| Formula | Case | Method | Remark | Modification-induced vacuum level shift, measured against the potential deep inside the slab [eV] |
|---|---|---|---|---|
| originally adsorbate-free Si(111) in the (2×2) adatom/rest-atom reconstruction, with 7.8 Cl nm⁻² added by adsorption | 1.53 nm² cell | r2SCAN+rVV10 | a rebuilt layer, which a real surface needn't reach; this method missed its lab check on level shifts | 0.82 |